formula, space group, case, method, remark, "strain derivative of the migration barrier for biaxial strain in the (110) plane (tensile positive), minimum over orientations [meV/%]", "maximum ∂E_m/∂ε_biax over orientations, (110) plane, tensile strain positive [meV/%]", "strain sensitivity of the diffusion (migration) barrier, ∂E_m/∂ε, uniaxial stress along [100], tension positive [meV/%]"
Nb, Im-3m, "Si migration by the vacancy mechanism, path: the lowest for long-range travel, on Nb's site, paired with a vacancy of Nb", GGA-PBEsol, this method makes the host too soft in shear; an unconfirmed saddle; this method missed its lab check, -25, 0, -8